Computed values

Within PBEsol on HSE06 geometries, the Mg–Si complex (Mg_{Hf}–Si_{Hf}) in o-HfO2 (space group No. 29) (q = -1, S = 1/2, approximately C1 symmetry) (remark: this charge is never the stable one; the electron may be partly the host's own) is found to have a spin population summed over all Hf atoms of -0.01 electrons, a spin population summed over all Mg atoms of 0.00 electrons, a spin population summed over all O atoms of 1.01 electrons and a spin population summed over all Si atoms of -0.01 electrons.